Simulation summary

Hf6ZnIn2 (P-62m)
functional: r²SCAN
ε1 at 633 nm: -2.3
imaginary part of the dielectric constant at a wavelength of 633 nm: 24

Ti2GaN (R3m)
functional: r²SCAN
ε1 at 633 nm: 4.1
imaginary part of the dielectric constant at a wavelength of 633 nm: 18

Sc2ZrGa4 (I4/mmm)
functional: r²SCAN
ε1 at 633 nm: 2.5
imaginary part of the dielectric constant at a wavelength of 633 nm: 19

Nb2V3Al (P63/mmc)
functional: r²SCAN
ε1 at 633 nm: -2.1
imaginary part of the dielectric constant at a wavelength of 633 nm: 27

TaNb6Pd (I4/mmm)
functional: r²SCAN
ε1 at 633 nm: -14
imaginary part of the dielectric constant at a wavelength of 633 nm: 29

CsHgPo (Immm)
functional: r2SCAN+rVV10
ε1 at 633 nm: 6.7
imaginary part of the dielectric constant at a wavelength of 633 nm: 6.5

CaLaIn (P63/mmc)
functional: r²SCAN
ε1 at 633 nm: -1.6
imaginary part of the dielectric constant at a wavelength of 633 nm: 22

Sc2PdAl (P4/mmm)
functional: r²SCAN
ε1 at 633 nm: -1.2
imaginary part of the dielectric constant at a wavelength of 633 nm: 14

ZrFe5B2 (Immm)
functional: r²SCAN
ε1 at 633 nm: -2.5
imaginary part of the dielectric constant at a wavelength of 633 nm: 26

Ti2Pd2Sn (R-3m)
functional: r²SCAN
ε1 at 633 nm: 7.6
imaginary part of the dielectric constant at a wavelength of 633 nm: 25

CaMgAu6 (Pmm2)
functional: r²SCAN
ε1 at 633 nm: -17
imaginary part of the dielectric constant at a wavelength of 633 nm: 9.8

La2PdGa2 (C2/m)
functional: r²SCAN
ε1 at 633 nm: -2.6
imaginary part of the dielectric constant at a wavelength of 633 nm: 13

Sr2Pd4AuAs3 (P-4m2)
functional: r²SCAN
ε1 at 633 nm: -3.1
imaginary part of the dielectric constant at a wavelength of 633 nm: 13

NiPd3Se4 (P42/m)
functional: r²SCAN
ε1 at 633 nm: 7.9
imaginary part of the dielectric constant at a wavelength of 633 nm: 18

Li2CuSn2 (I41/amd)
functional: r²SCAN
ε1 at 633 nm: 4.1
imaginary part of the dielectric constant at a wavelength of 633 nm: 6.0

Ta2V3Ir (P63/mmc)
functional: r²SCAN
ε1 at 633 nm: 4.6
imaginary part of the dielectric constant at a wavelength of 633 nm: 36

BaRhGa (P4/nmm)
functional: r2SCAN+rVV10
ε1 at 633 nm: 0.48
imaginary part of the dielectric constant at a wavelength of 633 nm: 15

YScAu (P-62m)
functional: r²SCAN
ε1 at 633 nm: -3.3
imaginary part of the dielectric constant at a wavelength of 633 nm: 14

Zr2Se3 (C2/c)
functional: r²SCAN
ε1 at 633 nm: 1.1
imaginary part of the dielectric constant at a wavelength of 633 nm: 3.9

Rh2ZnIn2 (Immm)
functional: r²SCAN
ε1 at 633 nm: -5.3
imaginary part of the dielectric constant at a wavelength of 633 nm: 14

Ag2Ga3Al (C2/m)
functional: r²SCAN
ε1 at 633 nm: -23
imaginary part of the dielectric constant at a wavelength of 633 nm: 32

SrPdAu11 (C2/m)
functional: r²SCAN
ε1 at 633 nm: -7.9
imaginary part of the dielectric constant at a wavelength of 633 nm: 13

BaYSe2 (R-3m)
functional: r2SCAN+rVV10
ε1 at 633 nm: 0.48
imaginary part of the dielectric constant at a wavelength of 633 nm: 0.85

GdTl3 (Pm-3m)
functional: r²SCAN
ε1 at 633 nm: -17
imaginary part of the dielectric constant at a wavelength of 633 nm: 19